Computed values

compound & case & method & remark & result \\
\hline
amorphous InGaZnO_x (In/Ga/Zn molar ratio 1/4/1) & O atom (bonded to 2 Ga and 2 Zn; 2.93 Å from the defect) at an O vacancy (charge 0; the missing O was bonded to 1 In, 1 Ga and 2 Zn; nearest metals Zn at 1.7 Å, In at 1.7 Å, Zn at 1.8 Å, Ga at 2.4 Å and Ga at 3.6 Å) & HSE06 on r²SCAN geometries & such values missed their lab check; a learned potential made the glass & ¹⁷O C_Q -1.77 MHz \\
amorphous InGaZnO_x (In/Ga/Zn molar ratio 4/1/1) & O atom (bonded to 2 In and 1 Zn at 2.00 to 2.11 Å), non-defective cell, melt-quench realization 6 & HSE06 on r²SCAN geometries & such values missed their lab check; a learned potential made the glass & ¹⁷O C_Q 3.70 MHz \\
Ga$_{2}$O$_{3}$ in the amorphous state & O atom (neighbours Ga at 1.87 Å (which has 4 O), Ga at 1.93 Å (6 O), Ga at 1.94 Å (3 O); 2.72 Å from the defect) at an O vacancy with one H 3.0 Å away (charge -1; as H on metal; the missing O was bonded to 3 Ga; the metals nearest to the vacant site are Ga at 1.5 Å, Ga at 1.8 Å, Ga at 2.3 Å, Ga at 3.2 Å and Ga at 3.5 Å) & r2SCAN & such values missed their lab check; a learned potential made the glass; metals trap two of the electrons & ¹⁷O C_Q 6.41 MHz; electric-field-gradient (EFG) asymmetry η 0.28 \\
amorphous In-Ga-Zn oxide (In:Ga:Zn = 2:3:1) & O atom (bonded to 2 In and 1 Ga; 3.15 Å from the defect) at an O vacancy (charge 0; the missing O was bonded to 2 In and 2 Ga; nearest metals Ga at 1.7 Å, In at 1.9 Å, Ga at 2.6 Å, In at 2.7 Å and Ga at 3.6 Å) & HSE06 on r²SCAN geometries & such values missed their lab check; a learned potential made the glass & ¹⁷O C_Q 5.11 MHz \\
amorphous InGaZnO_x (In/Ga/Zn molar ratio 3/2/1) & O atom (bonded to 2 In and 1 Ga at 1.81 to 2.23 Å), non-defective cell, melt-quench realization 3 & HSE06 on r²SCAN geometries & such values missed their lab check; a learned potential made the glass & ¹⁷O C_Q 4.21 MHz \\
amorphous InGaZnO_x (In/Ga/Zn molar ratio 5/1/3) & O atom (bonded to 2 In and 2 Zn; 3.69 Å from the defect) at interstitial H (charge -1; as a hydroxyl; nearest metals Ga at 2.3 Å, Zn at 2.4 Å, In at 2.7 Å, Zn at 2.8 Å and In at 2.9 Å) & r2SCAN & such values missed their lab check; a learned potential made the glass; it may ionize in a larger cell; metals trap two of the electrons, and in HSE06 such forms are almost never as stable as charge +1; includes a lasting rearrangement of the glass & ¹⁷O C_Q 2.42 MHz; electric-field-gradient (EFG) asymmetry η 0.80 \\
amorphous In2O3 & O atom (bonded to 3 In; 3.53 Å from the defect) at interstitial H (charge -1; as H on metal; nearest metals In at 1.9 Å, In at 2.0 Å, In at 2.8 Å, In at 3.0 Å and In at 3.3 Å) & LAK on r²SCAN geometries & such values missed their lab check; a learned potential made the glass; usually not the lowest form at this charge & ¹⁷O C_Q 4.64 MHz \\
amorphous In-Ga oxide (In:Ga = 3:1) & O atom (bonded to 3 In; to 4 In without the defect; 2.70 Å from the defect) at an O vacancy holding one H (charge +1; as H on metal; the missing O was bonded to 3 In and 1 Ga; nearest metals In at 2.0 Å, In at 2.1 Å, Ga at 2.1 Å, In at 2.7 Å and Ga at 3.7 Å) & r2SCAN & such values missed their lab check; a learned potential made the glass & ¹⁷O C_Q 6.67 MHz; electric-field-gradient (EFG) asymmetry η 0.54 \\
amorphous ternary oxide containing indium and zinc in a mole ratio of 1 to 2 & O atom (bonded to 1 In and 3 Zn; 3.57 Å from the defect) at an O vacancy (charge +2; the missing O was bonded to 2 In and 2 Zn; nearest metals Zn at 1.9 Å, In at 1.9 Å, Zn at 2.0 Å, In at 2.5 Å and Zn at 3.0 Å) & HSE06 on r²SCAN geometries & such values missed their lab check; a learned potential made the glass & ¹⁷O C_Q -2.05 MHz \\
amorphous ternary oxide containing indium and zinc in a mole ratio of 2 to 1 & O atom (bonded to 3 In and 1 Zn; 2.76 Å from the defect) at an O vacancy holding one H (charge +1; as H on metal; the missing O was bonded to 3 In and 1 Zn; nearest metals Zn at 2.0 Å, In at 2.1 Å, In at 2.2 Å, In at 2.8 Å and In at 3.5 Å) & LAK on r²SCAN geometries & such values missed their lab check; a learned potential made the glass & ¹⁷O C_Q 2.37 MHz \\
amorphous In-Ga oxide (In:Ga = 1:2) & O atom (bonded to 1 In and 2 Ga at 1.79 to 2.10 Å), defect-free, quenched sample 6 & r2SCAN & such values missed their lab check; a learned potential made the glass; the sign means little, as η is near 1 & ¹⁷O C_Q 4.58 MHz; electric-field-gradient (EFG) asymmetry η 1 \\
amorphous In-Ga-Zn oxide (In:Ga:Zn = 2:1:3) & O atom (bonded to 1 In, 1 Ga and 1 Zn; 3.20 Å from the defect) at interstitial H (charge -1; as H on metal; nearest metals Ga at 1.6 Å, In at 1.9 Å, Zn at 2.7 Å, Zn at 3.0 Å and Ga at 3.2 Å) & LAK on r²SCAN geometries & such values missed their lab check; a learned potential made the glass; usually not the lowest form at this charge & ¹⁷O C_Q 4.28 MHz \\
amorphous InGaZnO_x (In/Ga/Zn molar ratio 1/1/2) & O atom (bonded to 1 In and 3 Zn; 3.06 Å from the defect) at interstitial H (charge -1; as H on metal; nearest metals Zn at 1.7 Å, Zn at 1.8 Å, Zn at 2.8 Å, Zn at 3.0 Å and In at 3.0 Å) & HSE06 on r²SCAN geometries & such values missed their lab check; a learned potential made the glass; usually not the lowest form at this charge & ¹⁷O C_Q 2.31 MHz \\
amorphous InGaZnO_x (In/Ga/Zn molar ratio 1/3/2) & O atom (bonded to 1 Ga and 2 Zn; 3.75 Å from the defect) at an O vacancy (charge 0; the missing O was bonded to 2 Ga and 1 Zn; nearest metals Ga at 1.7 Å, Ga at 1.7 Å, Zn at 2.8 Å, Ga at 3.2 Å and Ga at 3.3 Å) & r2SCAN & such values missed their lab check; a learned potential made the glass & ¹⁷O C_Q 5.07 MHz; electric-field-gradient (EFG) asymmetry η 0.39 \\
amorphous In-Ga oxide (In:Ga = 2:1) & O atom (bonded to 3 In and 1 Ga; 3.30 Å from the defect) at an O vacancy (charge 0; the missing O was bonded to 2 In and 2 Ga; nearest metals Ga at 1.6 Å, In at 2.1 Å, Ga at 2.2 Å, In at 2.4 Å and Ga at 3.4 Å) & LAK on r²SCAN geometries & such values missed their lab check; a learned potential made the glass; the structure isn't a minimum in HSE06 & ¹⁷O C_Q -2.83 MHz \\
low-density amorphous structure of InGaZnO$_{4}$ at 5.53 grams per cubic centimetre & O atom (bonded to 1 In, 1 Ga and 2 Zn; 3.12 Å from the defect) at two interstitial H from a split H2 (charge 0; as one H on metal and a hydroxyl; the metals nearest to either H are Zn at 1.6 Å, Ga at 2.4 Å, Zn at 2.5 Å, Ga at 2.6 Å and Zn at 2.7 Å) & HSE06 on r²SCAN geometries & such values missed their lab check; a learned potential made the glass & ¹⁷O C_Q -4.65 MHz \\
amorphous ternary oxide containing indium and gallium in a mole ratio of 1 to 1 & O atom (bonded to 3 Ga at 1.84 to 1.90 Å), non-defective cell, melt-quench realization 5 & r2SCAN & such values missed their lab check; a learned potential made the glass & ¹⁷O C_Q 5.62 MHz; electric-field-gradient (EFG) asymmetry η 0.43 \\
amorphous In-Ga-Zn oxide (In:Ga:Zn = 3:1:2) & O atom (bonded to 3 In and 1 Ga; 2.42 Å from the defect) at interstitial H (charge -1; as H on metal; nearest metals Ga at 1.7 Å, In at 1.9 Å, In at 2.3 Å, Zn at 3.2 Å and Ga at 3.5 Å) & LAK on r²SCAN geometries & such values missed their lab check; a learned potential made the glass; usually not the lowest form at this charge & ¹⁷O C_Q -1.45 MHz \\
amorphous In-Zn oxide (In:Zn = 1:5) & O atom (bonded to 2 In and 2 Zn at 1.94 to 2.19 Å), defect-free, quenched sample 3 & r2SCAN & such values missed their lab check; a learned potential made the glass & ¹⁷O C_Q 2.19 MHz; electric-field-gradient (EFG) asymmetry η 0.72 \\
amorphous In-Ga oxide (In:Ga = 1:5) & O atom (bonded to 3 In and 1 Ga; 3.41 Å from the defect) at an O vacancy (charge +2; the missing O was bonded to 1 In and 2 Ga; nearest metals In at 2.3 Å, Ga at 2.5 Å, Ga at 2.9 Å, Ga at 3.1 Å and Ga at 3.3 Å) & r2SCAN & such values missed their lab check; a learned potential made the glass; includes a lasting rearrangement of the glass & ¹⁷O C_Q 1.74 MHz; electric-field-gradient (EFG) asymmetry η 0.72 \\
amorphous In-Ga-Zn oxide (In:Ga:Zn = 2:1:2) & O atom (bonded to 2 In and 2 Zn; 2.83 Å from the defect) at an O vacancy holding one H (charge +1; as H on metal; the missing O was bonded to 2 Ga and 1 Zn; nearest metals Ga at 1.7 Å, Zn at 2.1 Å, Ga at 2.8 Å, Zn at 2.9 Å and In at 3.4 Å) & r2SCAN & such values missed their lab check; a learned potential made the glass; includes a lasting rearrangement of the glass & ¹⁷O C_Q -2.04 MHz; electric-field-gradient (EFG) asymmetry η 0.29 \\
amorphous In-Ga-Zn oxide (In:Ga:Zn = 4:2:3) & O atom (bonded to 2 In and 2 Zn; 2.75 Å from the defect) at an O vacancy (charge +2; the missing O was bonded to 1 In, 1 Ga and 1 Zn; nearest metals In at 2.3 Å, Zn at 2.7 Å, Zn at 2.7 Å, Ga at 3.2 Å and Ga at 3.4 Å) & HSE06 on r²SCAN geometries & such values missed their lab check; a learned potential made the glass; includes a lasting rearrangement of the glass; the sign means little, as η is near 1 & ¹⁷O C_Q -1.29 MHz \\
amorphous InGaZnO_x (In/Ga/Zn molar ratio 1/1/4) & O atom (bonded to 1 In, 1 Ga and 1 Zn; 2.86 Å from the defect) at an O vacancy holding one H (charge -1; as H on metal; the missing O was bonded to 1 In and 3 Zn; nearest metals Zn at 1.7 Å, Zn at 1.9 Å, Zn at 2.0 Å, In at 2.4 Å and Zn at 3.6 Å) & r2SCAN & such values missed their lab check; a learned potential made the glass; it may ionize in a larger cell; metals trap two of the electrons, and in HSE06 such forms are almost never as stable as charge +1; includes a lasting rearrangement of the glass & ¹⁷O C_Q 4.65 MHz; electric-field-gradient (EFG) asymmetry η 0.41 \\
amorphous ternary oxide containing indium and zinc in a mole ratio of 1 to 1 & O atom (bonded to 3 In; to 4 In without the defect; 2.71 Å from the defect) at an O vacancy (charge +2; the missing O was bonded to 4 In; nearest metals In at 2.3 Å, In at 2.5 Å, In at 2.7 Å, In at 2.8 Å and Zn at 3.1 Å) & r2SCAN & such values missed their lab check; a learned potential made the glass; includes a lasting rearrangement of the glass & ¹⁷O C_Q 5.06 MHz; electric-field-gradient (EFG) asymmetry η 0.07 \\